compound	space group	functional	remark	CH4 dissociation barrier starting from the gas-phase molecule, with energies and relaxed structures from a machine-learned interatomic potential [eV]	activation energy for CH4* dissociation (ML potential energies and geometries) [eV]	MLIP transition-state energy for CH4 dissociation on MLIP-relaxed structures [eV]
(013)-oriented Ca3Ni4As4 surface	Immm	PET-MAD, on structures that it relaxed and DFT didn't	on (013), C next to Ca, H to Ca and Ni	0.53	0.85	0.53